{"compound": "monoclinic In3AlN2As2", "space_group": "Pm", "method": "LDA", "density of states within about 0.2 eV of the Fermi level [states/eV per atom]": 0.076}
{"compound": "rhombohedral Zn2SbFe3O8", "space_group": "R-3m", "method": "PBEsol", "remark": "without LO-TO splitting", "highest zone-center phonon [cm-1]": 624}